Calculated properties

formula & symmetry & system & functional & remark & result \\
\hline
TiSi2O6 & C2 & -1% biaxial strain in the (100) plane & DFT (r2SCAN) & doubtful & average electron effective mass 7.09 m₀ \\
Sn$_{6}$Ti$_{6}$Sc & P6/mmm & - & DFT-PBE & - & D$_{calc}$ 6.425 g/cc; mean NN distance 2.882 Å; a-axis lattice constant 5.687 Å; unit-cell parameter c 9.636 Å; average distance from the Ti site to its 10 nearest neighbors 2.884 Å \\
Cu2Mn2AsSb & P4mm & - & DFT-PBEsol & - & average DOS within approximately ±0.2 eV of the Fermi level 0.370 states/eV per atom; near-E$_{F}$ spin polarization -2.52 %; max. atomic spin moment m$_{s}$ 3.302 μB \\
titanium(IV) oxide-II & Pbcn & -2.4% biaxial strain in the (010) plane & GFN1-xTB (tight binding) & - & strain-induced change in total energy 9.813 meV atom⁻¹; mean biaxial stress (tension positive) -7.340 GPa \\
AlYN$_{2}$ & P4/mmm & - & DFT (LDA) & - & m$_{h}$* (harmonic average over directions) 0.230 m₀ \\
SnCdO$_{2}$ & P4mm & at 1 GPa & rev-vdW-DF2 & without LO-TO splitting & highest-frequency Γ mode without LO–TO splitting 467 cm-1 \\
PtCuAl3 & P3m1 & - & PET-OMat-S (machine-learned potential) & - & VRH shear modulus G 63.89 GPa; Young's modulus E in the Hill approximation 163.2 GPa; single-crystal elastic constant C11 201.6 GPa; single-crystal elastic constant C12 84.64 GPa; single-crystal elastic constant C13 65.25 GPa; single-crystal elastic constant C33 269.4 GPa \\
Al$_{3}$GaIn$_{2}$As$_{6}$ & Cm & +2% biaxial strain in the (010) plane & DFT-PBE & - & strain-induced change in total energy 7.689 meV atom⁻¹; mean biaxial stress (tension positive) 2.396 GPa \\
ordered Zn$_{0.5}$Hg$_{0.5}$S$_{0.5}$Se$_{0.5}$ & R3m & -2% uniaxial strain along [11-20] & Stillinger-Weber (force field) & - & atomic volume 23.8 A^3/atom \\
CoMg$_{2}$Si$_{2}$O$_{7}$ & P$\bar{4}$2$_{1}$m & - & PBE+U & - & a-axis lattice constant 7.614 Å; unit-cell parameter c 5.002 Å \\
aluminum orthoniobate & Cmmm & +2% uniaxial strain along [001] & DFT-PBE & - & softest optical mode frequency at q = 0 (negative if unstable) -126.6 cm-1 \\
RbGeBrI$_{2}$ & Cm & - & DFT-PBEsol & - & D$_{calc}$ 4.201 g/cc; mean NN distance 2.872 Å; a-axis lattice constant 8.476 Å; unit cell dimension b 8.280 Å; unit-cell parameter c 5.550 Å; conventional-cell β 93.54 deg \\